We ran HSE03 on a two-dimensional (2D) nanosheet of monoclinic Mo4ReS8Se2 (Cm, No. 8) (1-layer-thick film) and found that its work function is 4.09 eV. We ran HSE06 on the (100) surface of tetragonal ZrPt7Si2 (I4/mmm, No. 139) (d_slab = 7.9 Å) and found that its work function is 4.92 eV.